Task: estimate the r2SCAN meta-GGA result for the (011) surface of Mn6FeCo5 (space group Immm).
Answer: work function Φ 3.94 eV

Q: What does Meep, on r²SCAN give for cubic ZrHf₃C₄ (space group Pm3̄m)?
A: The extinction ratio of the wire-grid polariser at a wavelength of 365 nm is 22.2 dB and the wire grid polarizer transmission (365 nm) is 66 %.